DFT results

## amorphous InGaZnO4 of low density (5.53 g/cm³), Zn atom (bonded to 4 O; 3.59 Å from the defect) at an O vacancy (charge 0; the missing O was bonded to 3 In and 1 Zn; nearest metals In at 1.7 Å, Zn at 2.0 Å, In at 2.5 Å, In at 2.9 Å and In at 2.9 Å)
LAK on r²SCAN geometries results
remark: such values missed their lab check; a learned potential made the glass; the sign means little, as η is near 1
⁶⁷Zn NQCC (C_Q): -20.5 MHz